formula; symmetry; system; method; remark; result
rhombohedral ordered Sn0.6Ge0.3Si0.1; #160; +0.8% equibiaxial strain in (0001); rSCAN; -; N(E) within ~0.2 eV of E_F 0.116 states/eV per atom
InBPSb; R3m; at 3 GPa; GGA-PBEsol; -; "elastic stiffness coefficient c13 47.67 GPa; elastic stiffness coefficient c33 206.3 GPa; elastic stiffness coefficient c44 36.13 GPa; ν (Hill average) 0.277; longitudinal sound speed in the polycrystalline material 5.250 km s⁻¹; polycrystalline shear wave velocity 2.915 km s⁻¹"
rhombohedral Mg2TiSiO6; #146; -; MACE-MPA-0 (machine-learned potential); -; "elastic stiffness coefficient c44 77.12 GPa; ν (Hill average) 0.264; longitudinal sound speed in the polycrystalline material 8.852 km s⁻¹; polycrystalline shear wave velocity 5.015 km s⁻¹; Debye characteristic temperature from elastic data 776.0 K"
orthorhombic ordered Zr0.5Hf0.5C; #59; -; r2SCAN meta-GGA; -; E_form -1.12 eV/atom
tetragonal YGaP2; #115; -; PET-OMAD-S+D3(BJ) (machine-learned potential); -; "elastic stiffness coefficient c11 109.9 GPa; elastic stiffness coefficient c12 28.63 GPa; elastic stiffness coefficient c13 62.05 GPa; elastic stiffness coefficient c33 116.3 GPa; elastic stiffness coefficient c44 -33.56 GPa"
GeSiCSn; Pmm2; at 4.5 GPa; rev-vdW-DF2; -; "N(E) within ~0.2 eV of E_F 0.263 states/eV per atom; average Fermi velocity 8.575 10⁵ m/s"
orthorhombic PbSnF4; #20; optimized from form 1 of C2221; r2SCAN+rVV10; -; mean atomic volume 16.9 A^3/atom
orthorhombic In2B3As5; #42; P = 0.5 GPa; rVV10; -; N(E) within ~0.2 eV of E_F 0.367 states/eV per atom
tetragonal TiTaCo6; #123; under +2.25% shear between [110] and [001]; DFT-LDA; -; "N(E) within ~0.2 eV of E_F 1.118 states/eV per atom; E(ε) − E(0) 3.287 meV/atom; τ_shear 4.234 GPa"
trigonal ordered In0.75Ga0.25Se; #156; -; r2SCAN+D4; -; calculated minimum direct band gap 0.735 eV
rhombohedral Li8MnO6; #148; -; PBE+U; -; "unit-cell edge length a 5.372 angstrom; c 14.87 angstrom"
PtS2; P-3m1; +1.6% biaxial strain in the (0001) plane, other dimensions held; GFN1-xTB (tight binding); -; lowest optical-branch frequency at the BZ center (negative for an imaginary mode) -122.3 cm-1
trigonal ordered In0.25Ga0.75Se; #156; -; SevenNet-l3i5+D3(BJ) (machine-learned potential); -; lowest optical-branch frequency at the BZ center (negative for an imaginary mode) 17.75 cm-1
beta-LiAl; #227; +3% strain applied along the [001] axis; PBE+D3(BJ); without LO-TO splitting; highest phonon wavenumber at q = 0 (without LO–TO splitting) 385 cm-1
trigonal EuGeN2; #156; in the EuSiN2 lattice; SCAN; -; net spin moment 1.73 Bohr magnetons per atom
tetragonal ScBiO2S; #107; in the ScBiO2Se lattice; MACE-MPA-0 (machine-learned potential); without LO-TO splitting; highest phonon wavenumber at q = 0 (without LO–TO splitting) 489 cm-1
triclinic In3As2Sb; #1; +0.75% equibiaxial strain in (010); PET-OMat-S+D3(BJ) (machine-learned potential); -; mean atomic volume 30.9 A^3/atom
orthorhombic CsCdVF6; #74; -; PBE+U; -; maximum spin magnetic moment on a single atom 1.890 μB
NaLiS2; P63/mmc; +1.6% uniaxial strain along [1-100]; GGA-PBE; -; harmonic mean of the directional hole effective masses 0.725 mₑ
hexagonal AlBNAs; #187; [11-20] axis strained by +2%, remaining dimensions unchanged; PET-OMat-S+D3(BJ) (machine-learned potential); -; "E(ε) − E(0) 7.061 meV/atom; uniaxial stress (tension positive) 7.450 GPa"
hexagonal HfV; #187; P = 5 GPa; AM05; -; "N(E) within ~0.2 eV of E_F 1.422 states/eV per atom; average Fermi velocity 2.391 10⁵ m/s; spin polarization near E_F 36.23 %; maximum spin magnetic moment on a single atom 0.859 μB"
orthorhombic Hf2TiSiO8; #35; -; GGA-PBEsol; -; mean atomic volume 10.7 A^3/atom
3R-MoS2; -; +2.25% equibiaxial strain in (0001); PBE+D3(BJ); -; lowest optical-branch frequency at the BZ center (negative for an imaginary mode) 279.9 cm-1
monoclinic MnFePt2Ni4; #12; [001] axis strained by +2.25%, remaining dimensions unchanged; GGA-PBE; -; "N(E) within ~0.2 eV of E_F 0.711 states/eV per atom; spin polarization near E_F -43.29 %; maximum spin magnetic moment on a single atom 3.455 μB; E(ε) − E(0) 5.836 meV/atom; uniaxial stress (tension positive) 6.997 GPa"